formula	symmetry	method	average volume per atom [Å³ per atom]
orthorhombic Cs2ZnSiO4	Imm2	r2SCANh	21.4
CsRbTe	F-43m	r2SCAN+rVV10	54.6
tetragonal SrIr2Ge2	P4/nmm	r2SCAN meta-GGA	18.8
monoclinic Cu4Be3B3S10	C2	DFT (PBE)	14.8
monoclinic PrNiTeO6	C2	r2SCAN meta-GGA	13.0
cubic KNiH3	Pm-3m	r2SCAN meta-GGA	9.8
orthorhombic LaLuSc2O6	Pmc21	r2SCAN meta-GGA	12.6
NaGaSn2	C2221	r2SCAN meta-GGA	26.9
monoclinic BaCaCl4	P21/c	r2SCAN+rVV10	30.0
tetragonal ThNI	P4/nmm	r2SCAN+D4	26.5
trigonal ZrNbCH	P-3m1	DFT (PBE)	12.0
monoclinic Pb2O(TeO3)	C2/m	r2SCAN meta-GGA	19.9